DFT results

bare Cu(100) following oxygen adsorption, 7.9 × 10¹⁴ cm⁻² O added, reaction O(g) → O(surface), 1.01 nm² surface cell
functional: r²SCAN+rVV10
remark: this method missed its lab check
average reaction energy from zero to this coverage: -4.90 eV

initially bare bixbyite In2O3(111), after replacing 3.4 O per nm² by 2 Cl each, reaction O(surface) + Cl2(g) → 2 Cl(surface) + 1/2 O2(g), 1.78 nm² cell
functional: RPBE//r²SCAN+rVV10
remark: not checked against measurements; a rebuilt layer, which a real surface needn't reach
average reaction energy from zero to this coverage: -0.81 eV

hydroxylated α-Al2O3(0001) at 15.3 bridging OH per 100 Å², after replacing 5.1 OH per 100 Å² by Br, reaction OH(surface) + HBr(g) → Br(surface) + H2O(g), 1.37 nm² surface cell
functional: rev-vdW-DF2//r²SCAN+rVV10
remark: not checked against measurements; a rebuilt layer, which a real surface needn't reach
average reaction energy from zero to this coverage: 0.36 eV
average ΔE of reaction over the coverage range from 0.7 per nm² to the present coverage: 0.37 eV

bare Al(110) following fluorine adsorption, 8.9 × 10¹⁴ cm⁻² F added, reaction HF(g) → F(surface) + 1/2 H2(g), 0.90 nm² surface cell
functional: RPBE//r²SCAN+rVV10
remark: r2SCAN+rVV10 missed its lab check; a rebuilt layer, which a real surface needn't reach
average reaction energy from zero to this coverage: -1.56 eV

hydroxylated wz-ZnO(0001) with a bridging OH density of 5.6 nm⁻², after 0.9 nm⁻² of the OH were replaced by F, reaction OH(surface) + HF(g) → F(surface) + H2O(g), 1.08 nm² surface cell
functional: rev-vdW-DF2//r²SCAN+rVV10
remark: not checked against measurements; the polar slab has an unscreened field
average reaction energy from zero to this coverage: -0.38 eV

Cl-adsorbed AlN(10-10) (θ = 2.2 Cl/nm², initially adsorbate-free surface), reaction 1/2 Cl2(g) → Cl(surface), 0.93 nm² surface cell
functional: HSE06//r²SCAN+rVV10
remark: not checked against measurements
average reaction energy from zero to this coverage: -1.63 eV

F-adsorbed InP(110) (θ = 12.2 F/nm², initially adsorbate-free surface), reaction HF(g) → F(surface) + 1/2 H2(g), 1.47 nm² surface cell
functional: HSE06//r²SCAN+rVV10
remark: r2SCAN+rVV10 missed its lab check on metals; a rebuilt layer, which a real surface needn't reach
average reaction energy from zero to this coverage: -0.44 eV

partially F-substituted Si(111):H (one H per top Si atom, 7.8 H nm⁻² exchanged for F), reaction H(surface) + HF(g) → F(surface) + H2(g), 1.15 nm² surface cell
functional: HSE06//r²SCAN+rVV10
remark: r2SCAN+rVV10 missed its lab check on metals
average reaction energy from zero to this coverage: -0.77 eV
average ΔE of reaction over the coverage range from 5.2 per nm² to the present coverage: -0.72 eV

rearranged bare monoclinic HfO2(001) after replacement of 2.8 O/nm² with 2 Br each, reaction O(surface) + 2 HBr(g) → 2 Br(surface) + H2O(g), 1.05 nm² surface cell
functional: RPBE//r²SCAN+rVV10
remark: not checked against measurements; a rebuilt layer, which a real surface needn't reach
average reaction energy from zero to this coverage: -0.91 eV
average ΔE of reaction over the coverage range from 0.9 per nm² to the present coverage: -0.35 eV

hydroxylated anatase TiO2(001) (4.7 terminal OH nm⁻²) after exchange of 0.8 OH nm⁻² for Br, reaction OH(surface) + 1/2 Br2(g) → Br(surface) + 1/2 O2(g) + 1/2 H2(g), 1.28 nm² surface cell
functional: HSE06//r²SCAN+rVV10
remark: not checked against measurements; a rebuilt layer, which a real surface needn't reach
average reaction energy from zero to this coverage: 2.00 eV

restructured amorphous SiO2 surface bearing free OH groups following uptake of 5.5 HCl per nm², reaction HCl(g) → HCl(surface, split or whole), 1.45 nm² surface cell
functional: rev-vdW-DF2//r²SCAN+rVV10
remark: not checked against measurements; a rebuilt layer, which a real surface needn't reach; its edge-sharing tetrahedra may be unusually reactive; one patch of a glass that a learned potential made
average reaction energy from zero to this coverage: -0.72 eV
average ΔE of reaction over the coverage range from 4.1 per nm² to the present coverage: -0.45 eV

Si0.5Ge0.5(100), with OH on each dimer's Si and H on its Ge, on alternate sides of the row, after replacing 1.6 OH per nm² by F, reaction OH(surface) + HF(g) → F(surface) + H2O(g), 1.23 nm² cell
functional: RPBE//r²SCAN+rVV10
remark: r2SCAN+rVV10 missed its lab check on metals; one random arrangement of the alloy
average reaction energy from zero to this coverage: -0.44 eV
average ΔE of reaction over the coverage range from 0.8 per nm² to the present coverage: -0.44 eV